Simulation summary

When In-substituted Al0.83Sc0.17N in the zinc blende structure, with an In cation site fraction of 8.33% (stress-free, Al36Sc8In4N48 SQS supercell, one configuration) is calculated with r2SCAN+rVV10, the mean atomic charge of Al from Bader analysis is 2.49 e, the mean atomic charge of Sc from Bader analysis is 1.87 e, the mean atomic charge of In from Bader analysis is 1.49 e and the mean atomic charge of N from Bader analysis is -2.30 e.
When Al0.67Sc0.33N:Si with compensating cation vacancies, layered hexagonal with the layers fixed flat, cation-site fractions 18.8% Si and 6.25% vacant (stress-free, Al20Sc16Si9N48 SQS supercell, one configuration) is calculated with r2SCAN+rVV10, the mean atomic charge of Al from Bader analysis is 2.51 e, the mean atomic charge of Sc from Bader analysis is 1.88 e, the mean atomic charge of Si from Bader analysis is 3.12 e and the mean atomic charge of N from Bader analysis is -2.26 e.